Calculated properties

Compound	Symmetry	System	Functional	Remark	Result
silicon	-	C(i)–N(Si), lowest formation energy configuration for each q	HSE	-	change in formation energy at a hydrostatic volume change of -1.5% (charge 0) -194 meV; change in formation energy at a hydrostatic volume change of +1.5% (charge 0) 186 meV; change in formation energy at -2% biaxial strain in the (001) plane in the most favourable orientation (charge 0) -723 meV; change in formation energy at +2% biaxial strain in the (001) plane in the most favourable orientation (charge 0) 112 meV; change in formation energy at -1% strain under uniaxial stress along [110] in the most favourable orientation (charge 0) -232 meV; change in formation energy at +1% strain under uniaxial stress along [110] in the most favourable orientation (charge 0) 12 meV
monoclinic IGZO	P2/m	V(O)–V(O), cation-ordered cell, minimum-energy defect configuration for every charge state	HSE	not checked against measurements	change in formation energy at a hydrostatic volume change of -1.5% (charge +2, Fermi level at the valence band top) 97 meV; change in formation energy at a hydrostatic volume change of +1.5% (charge +2, Fermi level at the valence band top) -120 meV; change in formation energy at -2% biaxial strain in the (001) plane (charge +2, Fermi level at the valence band top) -449 meV; change in formation energy at +2% biaxial strain in the (001) plane (charge +2, Fermi level at the valence band top) 289 meV; change in formation energy at -1% strain under uniaxial stress along [100] (charge +2, Fermi level at the valence band top) 33 meV; change in formation energy at +1% strain under uniaxial stress along [100] (charge +2, Fermi level at the valence band top) -47 meV
baddeleyite-type hafnium oxide	-	Si(Hf)–N(O), lowest formation energy configuration for each q	HSE	the supercell may bias an open shell's anisotropy; a charge isn't stable at this strain; not checked against measurements	change in formation energy at a hydrostatic volume change of -1.5% (charge +2, Fermi level at the valence band top) 29 meV; change in formation energy at +2% biaxial strain in the (001) plane (charge +2, Fermi level at the valence band top) -51 meV; change in formation energy at +1% strain under uniaxial stress along [100] (charge +2, Fermi level at the valence band top) 55 meV
wurtzite AlN	P63mc	B on Al's site next to Ge on Al's site, in its lowest form at each charge	HSE	not checked against measurements	change in formation energy at a hydrostatic volume change of -1.5% (charge -1, Fermi level at the valence band top) 59 meV; change in formation energy at a hydrostatic volume change of +1.5% (charge -1, Fermi level at the valence band top) -69 meV; change in formation energy at -2% biaxial strain in the (001) plane (charge -1, Fermi level at the valence band top) 141 meV; change in formation energy at +2% biaxial strain in the (001) plane (charge -1, Fermi level at the valence band top) -342 meV; change in formation energy at -1% strain under uniaxial stress along [100] in the most favourable orientation (charge -1, Fermi level at the valence band top) -80 meV; change in formation energy at +1% strain under uniaxial stress along [100] in the most favourable orientation (charge -1, Fermi level at the valence band top) -116 meV